According to HSE06 at r2SCAN's lattice, Sc on Hf's site next to Si on Hf's site in HfZrO4 [Pc] (polar orthorhombic phase, Hf and Zr in alternate (001) planes, charge -1, C1 symmetry, local vibrational mode: the highest of 3, mainly a stretch of O-Si) (remark: its lab check passed, but had no case like this; the structure may be metastable in r2SCAN) has a harmonic wavenumber ν̃ of 895 cm-1.
At the rev-vdW-DF2 level, the band of the scissor of NH2 bonded to Si (4 modes per cell) at the reacting site before the step N-H* + SiMe3(NMe2) → N-SiMe3* + HNMe2 on amorphous Si3N4 slab bearing 4.3 NH2 and 4.3 NH per square nanometer of surface (1.2 nm² cell) (remark: such values missed their lab check in r2SCAN+rVV10; one small patch, and a learned potential made the glass) shows an intensity-weighted centroid of the harmonic frequencies of 1506 cm-1.
According to rev-vdW-DF2, the band of the bend of SiH bonded to three Si (4 modes per cell) at the reacting site after the step Ga(CH3)3(g) → Ga(CH3)2* + CH3* (at two bonded surface atoms (bare Si and bare Si)) on Si(110) slab with H atoms on the remaining surface sites (1.3 nm² cell) (remark: the product may have lower forms) has an intensity-weighted centroid of the harmonic frequencies of 603 cm-1.
According to DFT (PBEsol), the band of the twist of CH2 bonded to C and N (mixed with the umbrella of CH3 bonded to C; the higher in wavenumber of 2 such; one mode per cell) at the reacting site after the step O-H* + SiMe3(NEt2) → O-SiMe2(NEt2)* + CH4 on amorphous SiO2 slab bearing 4.1 OH per square nanometer of surface (1.5 nm² cell) (remark: such values missed their lab check in r2SCAN+rVV10; one small patch, and a learned potential made the glass; the product may have lower forms) has a band position (harmonic approximation) of 1323 cm-1.
According to r2SCAN+rVV10, the band of the Zn-O stretch of OH bonded to two Zn (one mode per cell) at the reacting site after the step O-AlCl2* + H2O → O-AlCl(OH)* + HCl (earlier: AlCl3 monomer binds at O-H and loses Cl as HCl) on amorphous InGaZnO4 slab bearing 6.9 OH per square nanometer of surface (1.2 nm² cell) (remark: such values missed their lab check in r2SCAN+rVV10; one small patch, and a learned potential made the glass; noisy force constants; the product may have lower forms; less sure, as it couples to atoms that were held) has a band position (harmonic approximation) of 384 cm-1.
According to PBEsol at r2SCAN's lattice, nitrogen replacing phosphorus complexed with a hydrogen interstitial (N_P–H_i) in zinc-blende GaP (charge 0, C3v symmetry, local vibrational mode: the 3rd highest of 4, 2-fold degenerate) has a harmonic vibrational frequency (64-site supercell, single k-point) of 463 cm-1.
According to rev-vdW-DF2, the band of the antisymmetric deformation of CH3 bonded to C (mixed with the antisymmetric deformation of CH3 bonded to N; scissor of CH2 bonded to C and N; 9 modes per cell) at the reacting site after the step Hf(NEtMe)4 → Hf(NEtMe)3* + NEtMe* on Ge(100)-p(2×2) (clean, buckled dimers) (1.3 nm² cell) (remark: the product may have lower forms) has an intensity-weighted centroid of the harmonic frequencies of 1424 cm-1.
At the r2SCAN meta-GGA level, interstitial nitrogen complexed with interstitial nitrogen (N_i–N_i) in wurtzite AlN (charge -2, Cs symmetry, local vibrational mode: the highest of 2) shows a harmonic wavenumber ν̃ of 1049 cm-1, an ω_harm (¹⁴N → ¹⁵N at both defect N sites) of 1027 cm-1 and an ω_harm (¹⁴N → ¹⁵N at an N 1.52 Å from the defect N) of 1041 cm-1.
At the PBEsol at r2SCAN's lattice level, Ag on Cd's site next to interstitial H in zinc-blende CdTe [F-43m] (charge 0, C3v symmetry, local vibrational mode: the highest of 2, mainly a stretch of Te-H) shows a harmonic vibrational frequency (64-site supercell, single k-point) of 1629 cm-1.
According to r2SCAN+rVV10, the band of the up-and-down vibration of H bonded to three Rh (one mode per cell) at the reacting site after the step H2O → OH* + H* (H2O dissociates at a bond to H) on bare Rh(111) surface (1.0 nm² cell) (remark: such values missed their lab check in r2SCAN+rVV10; the product may have lower forms) has a band position (harmonic approximation) of 1130 cm-1 and a harmonic freq. (deuterated, H → D) of 799 cm-1.
According to PBEsol at r2SCAN's lattice, silicon replacing gallium complexed with a vacancy on the gallium sublattice (Si_Ga–V_Ga) in zinc-blende GaAs [F-43m, cubic] (charge 0, Cs symmetry, local vibrational mode: the 2nd highest of 3) (remark: the ground state's spin is unsure) has a harmonic vibrational frequency (64-site supercell, single k-point) of 355 cm-1.
At the HSE06-D3(BJ) level, the band of the bend of OH bonded to two Hf (the 3rd highest in wavenumber of 3 such; 4 modes per cell) on hydroxylated m-HfO2(001) (7.6 μ-OH per nm²) (1.1 nm² cell) (remark: such values missed their lab check in r2SCAN+rVV10; less sure, as it couples to atoms that were held) shows an intensity-weighted centroid of the harmonic frequencies of 625 cm-1.
At the r2SCAN+rVV10 level, a gain peak (mostly the antisymmetric deformation of CH3 bonded to C; the higher in wavenumber of 2 such) in the infrared difference spectrum (after less before, reacting groups only, field normal to the surface, 20 cm-1 line width) of the step Ru(dmbd)(CO)3 → Ru(dmbd)(CO)2* + CO* (dmbd = 2,3-dimethylbutadiene) on bare Al(111) (1.1 nm² cell) (remark: such values missed their lab check in r2SCAN+rVV10; the product may have lower forms) shows a band position (harmonic approximation) of 1482 cm-1.
According to r2SCAN+rVV10, the band of the rock of CH3 bonded to N (mixed with the antisymmetric deformation of CH3 bonded to N; the highest in wavenumber of 3 such; 4 modes per cell) at the reacting site after the step Ti(NMe2)4 → Ti(NMe2)3* + NMe2* on bare Ru(0001) (1.0 nm² cell) (remark: such values missed their lab check in r2SCAN+rVV10; the product may have lower forms) has an intensity-weighted centroid of the harmonic frequencies of 1255 cm-1 and a harmonic freq. (deuterated, H → D) of 1177 cm-1.
At the RPBE at r2SCAN's lattice level, interstitial nitrogen complexed with interstitial nitrogen (N_i–N_i) in alpha-GaN (charge +1, C1 symmetry, local vibrational mode: the highest of 7, shared by the defect's N and N) shows a harmonic wavenumber ν̃ of 1214 cm-1.
According to RPBE at r2SCAN's lattice, chlorine replacing tellurium complexed with phosphorus replacing tellurium (Cl_Te–P_Te) in ZnTe [F-43m, cubic] (charge 0, Cs symmetry, local vibrational mode: the highest of 9, mainly a stretch of Zn-P) has a harmonic vibrational frequency (64-site supercell, single k-point) of 369 cm-1.